DFT results

r2SCAN gives monoclinic Ti2TaC2 [Cm, No. 8] a density of 8.07 g/cm³, an energy above competing phases of 10 meV/atom, a cohesive energy of 7.38 eV/atom and a states at Fermi level of 0.29 per eV per atom. r²SCAN+U+rVV10 predicts that monoclinic Mn3W2Br12 [C2/m, No. 12] has a density of 4.91 g/cm³. r²SCAN+rVV10 gives rhombohedral HfNI [R-3m, No. 166] a density of 8.57 g/cm³, an energy above competing phases of 41 meV/atom and a cohesive energy of 5.95 eV/atom. r2SCAN gives BaBi2O4 [C2/m] a density of 7.04 g/cm³ and a cohesive energy of 4.28 eV/atom. r²SCAN+rVV10 gives monoclinic Ba2Ca(BO3)2 [C2/m, No. 12] a density of 4.79 g/cm³, an energy above competing phases of -46 meV/atom and a cohesive energy of 6.46 eV/atom. r²SCAN+rVV10 predicts that orthorhombic RbSnBr3 [Cmcm, No. 63] has a density of 4.29 g/cm³, an energy above competing phases of 18 meV/atom and a cohesive energy of 3.06 eV/atom. r2SCAN predicts that orthorhombic Ce3Co8P6 [Cmmm, No. 65] has a density of 7.49 g/cm³, an energy above competing phases of 49 meV/atom, a cohesive energy of 4.98 eV/atom and a states at Fermi level of 0.61 per eV per atom. r2SCAN predicts that HoAu [Pm-3m] has a density of 13.38 g/cm³, an energy above competing phases of 36 meV/atom and a states at Fermi level of 0.46 per eV per atom. r2SCAN gives cubic Sc4Ru7Ge6 [Im-3m, No. 229] a density of 8.24 g/cm³, an energy above competing phases of 12 meV/atom, a cohesive energy of 5.56 eV/atom and a states at Fermi level of 0.67 per eV per atom. r²SCAN+rVV10 predicts that triclinic AlSb2Te2Cl4 [P-1, No. 2] has a density of 4.02 g/cm³, an energy above competing phases of -2 meV/atom and a cohesive energy of 3.21 eV/atom. r²SCAN+rVV10 gives tetragonal CsHgCl3 [P4/mmm, No. 123] a density of 4.94 g/cm³, an energy above competing phases of 18 meV/atom and a cohesive energy of 2.58 eV/atom. r2SCAN gives monoclinic CoNi14In7 [C2/m, No. 12] a density of 8.88 g/cm³, an energy above competing phases of 40 meV/atom, a cohesive energy of 4.04 eV/atom and a states at Fermi level of 0.60 per eV per atom.